## Ni2SnAs (space group Pmmn), In substituting for Sn, 1 in 8
N12 results
density of states within about 0.4 eV of the Fermi level: 0.502 states/eV per atom

## Pt$_4$S$_3$Se$_3$Te$_2$ (space group P1)
r2SCAN+D3(BJ) results
density of states within about 0.4 eV of the Fermi level: 0.257 states/eV per atom

## Hf$_6$In$_2$Pd (space group P$\bar{6}$2m), neutral interstitial hafnium, calculated in a cell of 27 atoms
DFT (r2SCAN) results
density of states within about 0.4 eV of the Fermi level: 0.793 states/eV per atom

## CoNi$_7$ (space group Fm$\bar{3}$m), neutral interstitial boron atom, calculated in a cell of 32 atoms
DFT (r2SCAN) results
density of states within about 0.4 eV of the Fermi level: 1.031 states/eV per atom
spin polarisation near the Fermi level: -71.07 %
net spin moment of the cell: 25.5 μB
largest spin moment on one atom: 1.903 μB

## GaRuV (space group I4mm), manganese-on-vanadium substitution, 1/9 substitution
DFT (r2SCAN) results
density of states within about 0.4 eV of the Fermi level: 0.625 states/eV per atom
spin polarisation near the Fermi level: 2.51 %
net spin moment of the cell: 0.889 μB
largest spin moment on one atom: 3.401 μB

## TaNbCAs (space group P-6m2)
HSE12s results
density of states within about 0.4 eV of the Fermi level: 0.280 states/eV per atom

## FeHf$_3$N (space group Cmcm), gallium-on-iron substitution, 1/6 substitution
DFT (PBEsol) results
density of states within about 0.4 eV of the Fermi level: 0.652 states/eV per atom

## Sc6Sn2O (space group P-3m1), neutral H interstitial, 27-atom cell
DFT (r2SCAN) results
density of states within about 0.4 eV of the Fermi level: 1.018 states/eV per atom

## Ni$_3$PdSc$_4$ (space group R$\bar{3}$m)
r2SCAN-L results
density of states within about 0.4 eV of the Fermi level: 0.694 states/eV per atom

## Hf5Zr2N2 (space group C2/m), O substituting for N, 1 in 8
vdW-DF2 results
density of states within about 0.4 eV of the Fermi level: 0.865 states/eV per atom

## Co$_3$Ga$_4$NiPt$_4$ (space group P$\bar{1}$)
DFT (PBEsol) results
density of states within about 0.4 eV of the Fermi level: 0.815 states/eV per atom
spin polarisation near the Fermi level: -49.45 %
highest zone-centre vibration of the computed cell: 243.9 cm⁻¹
largest spin moment on one atom: 1.289 μB
energy of mixing from PtNiGa and PtCoGa in the C2/m structure: 1.253 meV/atom

## Co$_3$Ni$_5$ (space group P2/m), neutral cobalt antisite on the nickel site (site 1 of 3), calculated in a cell of 32 atoms
HSE12 results
remark: doubtful: the cells may be in different spin or electronic states, so their differences needn't come from the stated change
density of states within about 0.4 eV of the Fermi level: 0.226 states/eV per atom
spin polarisation near the Fermi level: -16.66 %
net spin moment of the cell: 42.34 μB
largest spin moment on one atom: 2.279 μB

## Bi$_5$Ca$_2$In (space group I4/mmm)
DFT (LDA) results
density of states within about 0.4 eV of the Fermi level: 0.504 states/eV per atom

## TaIr5Al4 (space group P4/mmm), Ti substituting for Ta, 1 in 4
MS-B86bl results
remark: doubtful
density of states within about 0.4 eV of the Fermi level: 0.223 states/eV per atom

## TiW3N4 (space group Imm2), neutral W vacancy (site 1 of 2), 32-atom cell
DFT (PBEsol) results
density of states within about 0.4 eV of the Fermi level: 0.252 states/eV per atom

## C$_7$Nb$_3$TaTi$_3$ (space group R3m)
rev-vdW-DF2 results
density of states within about 0.4 eV of the Fermi level: 0.312 states/eV per atom